formula	space group	measured	functional	remark	elastic stiffness coefficient c33 [GPa]	elastic stiffness coefficient c44 [GPa]	elastic stiffness coefficient c66 [GPa]
barite (BaSO4)	-	-	rVV10	-	114	6.2	25.8
BIBO (BiB3O6)	-	-	MS2	-	128	10.4	71.0
clinopyroxene LiCrGe2O6	P2_1/c, No. 14	-	r2SCAN+U	-	178	63.7	73.2
cubic FeV2O4	-	-	r2SCAN+D3	D3 may have made this false	292	70.2	70.2
monoclinic ZrO2	P21/c	-	MS2	-	235	83.2	128
rhombohedral Bi2MnTe4	R-3m, No. 166	-	rev-vdW-DF2	-	40.6	23.3	21.9
Be3Al2Si6O18	P6/mcc	C33 277.6 GPa (beryl, single crystal, 298 K), C44 65 GPa (beryl, single crystal, 298 K), C66 86.6 GPa (beryl, single crystal, bending and twisting rods)	r2SCAN+rVV10	-	290	65.2	89.8
perovskite NaOsO3	-	-	r2SCAN0	-	296	82.6	88.6
hexagonal TaB2	-	-	MS2	-	416	225	258
cubic AuGa2	Fm-3m, No. 225	-	r2SCAN+rVV10	-	114	24.6	24.6
khatyrkite (CuAl2)	-	-	BLYP	-	132	15.8	30.9
diopside (CaMgSi2O6)	C2/c, No. 15	-	optB86b-vdW	-	261	78.7	75.2